Calculated properties

| Crystal | Case | Functional | Remark | ΔE$_{removal}$ at the most favorable site found, with any ligands drawn from the surface [eV] |
|---|---|---|---|---|
| initially bare Si0.5Ge0.5(100), with buckled dimers (p(2×2)), after adsorbing 0.8 O per nm² | removal of one surface atom as Si(g), 1.23 nm² cell | HSE06//r²SCAN+rVV10 | not checked against measurements; a rebuilt layer, which a real surface needn't reach; an upper bound; one random arrangement of the alloy | 5.15 |
| initially bare β-Si$_{3}$N$_{4}$(10$\bar{1}$0) surface at an adsorbed H coverage of 6.0 nm⁻² | removal of one surface atom as NH3(g), 1.32 nm² cell | r²SCAN+rVV10 | not checked against measurements; a rebuilt layer, which a real surface needn't reach; an upper bound | 5.16 |